baddeleyite-type hafnium dioxide, Br_O, charge 0, spin 1/2, on the O site with 3 Hf at a mean 2.08 Å, about C1 symmetry, nucleus: Hf with 6 O at 2.08 to 2.24 Å and 1 Br at 2.49 Å, with the most spin by PBEsol on HSE06 geometries (remark: hardly checked against measurements for such a metal; the orbital term is left out, and may be large; the isotropic part lacks core polarization) -> isotropic ¹⁷⁷Hf hyperfine coupling a -3.66 MHz, axial ¹⁷⁷Hf hyperfine coupling b (A∥ = a + 2b) -6.47 MHz